First-principles data

Crystal  Symmetry  System  Functional  Result
Al3Co2Mn2  I4/mmm, tetragonal  double counting: fixed, kelvin: 600  r2SCAN+DMFT at 600 K with a fixed double counting, paramagnetic  gap in the paramagnetic DMFT spectral function 0.0 eV; largest unscreened (instantaneous) local moment along one axis within DMFT 2.83 Bohr magnetons
LiNbFe2P2  P4/nmm  double counting: fixed, bands: r2scan, kelvin: 600  r2SCAN+DMFT at 600 K with a fixed double counting, paramagnetic  gap in the paramagnetic DMFT spectral function 0.0 eV; maximum persistent local moment μ_loc (one Cartesian component, paramagnetic DMFT) 1.08 Bohr magnetons; largest unscreened (instantaneous) local moment along one axis within DMFT 1.96 Bohr magnetons